reaction SiBrI$_2$(g) + e⁻ → SiI$_2$(g) + Br⁻(g) by ωB97M-V//ωB97X-D3(BJ) (remark: not checked against measurements) → thermochemical threshold at 0 K -1.11 eV